At the DFT-r2SCAN level, Bi3Ti2Sb in Fmm2, orthorhombic shows an elastic constant C44 of 64.4 GPa, an elastic constant C55 of 29.3 GPa and an elastic constant C66 of 29.0 GPa.